DFT results

We ran DFT-r2SCAN on TiTa4NbGe3 (space group No. 146) and found that its cell volume per atom is 18.0 A^3/atom. We ran PET-OMAD-S (machine-learned potential) on Sc5N4 (space group No. 166) and found that its heat of formation is -1.88 eV atom⁻¹. When MgTi2C (space group No. 194) is calculated with DFT (LDA), the density of states within about 0.4 eV of the Fermi energy is 0.791 states/eV per atom. When a (1 1 0) slab of Zr5Fe4Co (space group No. 123) (film thickness 6.6 Å) is calculated with DFT-r2SCAN, the electron work function is 4.13 eV. We ran GAM on Zr2Ti5NiSi8 (space group No. 6) and found that its density of states within about 0.4 eV of the Fermi energy is 0.526 states/eV per atom. When a neutral Al monovacancy (site 1 of 3) in YGaAl6N8 (space group No. 111) (32 atoms per supercell) is calculated with DFT-HSE06 (remark: doubtful: the cell, or its vacuum, may be too small for this result), the calculated largest E_g near the Fermi energy is 1.329 eV, the calculated highest occupied to lowest unoccupied eigenvalue gap is 1.329 eV, the total spin moment m_s of the cell is 1 Bohr magnetons and the maximum local spin moment is 0.349 Bohr magnetons. We ran DFT-PBEsol on Sr3PdSn3Bi2 (space group P31m) and found that its density of states within about 0.4 eV of the Fermi energy is 0.477 states/eV per atom. When Pd2Co2Ni2SiGe2 (space group No. 6) is calculated with DFT-r2SCAN, the cell volume per atom is 12.8 A^3/atom.